Relaxed structures from a DFT study of one N2 molecule in borosilicate glass with four B to 15 Si (modelled as Si30B8O72)

They can include metastable forms, forms that only their symmetry keeps from distorting, and reference structures, such as a clean host or a free molecule. Many lattices were held, and may come from another functional. Learned potentials proposed many of the starting structures, and made any amorphous part.

A cell of the film with one added N2 (8 B, 2 N, 72 O and 30 Si atoms), relaxed in r2SCAN+rVV10:
112
Lattice="11.4489 -0.1005 -0.371 -0.1003 11.3766 -0.0489 -0.3715 -0.049 11.5936" pbc="T T T"
O 9.9 9.892 -0.312
O 6.807 5.535 -0.068
O 10.322 7.23 0.136
Si 2.595 10.56 0.126
O 6.951 1.961 0.397
O 0.908 5.526 0.419
Si 4.806 8.716 0.461
Si 10.13 8.712 0.76
O 11.34 3.436 0.87
O 3.976 7.389 0.852
O 3.945 10.022 0.871
B 1.017 4.275 0.958
O 6.295 8.698 1.063
O 2.234 3.725 1.2
O 9.024 4.704 1.297
O 1.648 11.135 1.306
Si 7.483 5.182 1.365
O 4.561 2.634 1.633
Si 6.187 2.488 1.725
O 8.851 8.678 1.732
Si 10.199 3.822 1.951
O -0.006 9.212 1.979
O 6.729 3.965 2.087
Si 7.395 8.157 2.126
Si 3.507 3.739 2.179
O 4.224 5.191 2.163
O 7.388 6.541 2.219
Si 3.768 6.72 2.291
O 11.05 0.235 2.4
Si 0.65 10.607 2.47
O 9.742 2.468 2.706
O 2.221 6.847 2.733
O 6.475 1.48 2.962
O 10.919 4.79 3.021
O 4.674 7.493 3.368
Si 10.54 1.291 3.502
O 6.991 8.736 3.573
O 3.015 3.53 3.718
B 10.617 5.836 3.826
O 1.389 10.306 3.884
O -0.091 7.078 4.043
Si 1.522 6.953 4.183
Si 5.524 8.544 4.232
O 4.806 9.984 4.254
Si 6.027 1.611 4.511
O 9.527 0.62 4.563
O 0.356 1.948 4.729
O 4.625 0.875 4.86
O 5.895 3.175 4.876
O 9.719 5.731 4.852
B 1.198 9.425 4.92
O 1.852 5.607 5.002
O 1.979 8.289 4.966
Si 2.776 4.29 5.139
B 4.327 10.929 5.103
O 7.139 0.985 5.489
O 5.716 7.925 5.688
O 4.148 4.811 5.817
Si 8.693 1.126 5.854
O 0.254 9.643 5.887
Si 1.139 1.961 6.151
O 2.102 3.248 6.155
Si 5.513 4.037 6.182
O 9.128 2.636 6.293
O 3.725 10.556 6.277
O 2.034 0.655 6.365
Si 10.236 5.819 6.393
O 6.661 5.127 6.467
O 11.024 4.458 6.759
Si 11.084 8.705 6.773
O -0.252 7.201 6.931
O 9.515 9.062 6.939
B 2.804 11.259 7.007
O 8.97 0.201 7.139
O 6.937 9.779 7.124
Si 6.055 8.422 7.168
Si 10.389 3.049 7.254
O 0.104 2.047 7.401
O 9.003 5.846 7.41
O 5.309 3.072 7.469
Si 8.46 10.106 7.59
Si 7.436 5.83 7.687
O 7.002 7.355 7.912
O 4.655 8.444 7.95
O 2.712 11.083 8.366
O 0.463 9.184 8.481
O 9.91 3.083 8.786
Si 5.259 2.549 8.996
O 7.104 5.042 9.056
O 2.484 7.575 9.15
O 4.01 1.569 9.177
Si 4.084 7.687 9.247
O 8.549 10.064 9.19
B 3.183 0.52 9.447
O 6.688 1.857 9.356
O 4.784 6.252 9.492
N 5.69 10.781 9.534
Si 1.143 8.32 9.673
B 9.446 3.757 9.886
O 5.053 3.762 10.056
Si 5.834 5.174 10.069
O 0.089 7.163 10.072
O 9.866 5.028 10.162
B 8.816 10.605 10.409
O 4.501 8.632 10.464
N 5.841 10.817 10.635
O 2.747 0.295 10.722
Si 7.591 1.816 10.713
O 8.564 3.11 10.712
O 8.498 0.483 10.811
Si 10.815 6.154 10.816
O 1.474 9.298 10.925
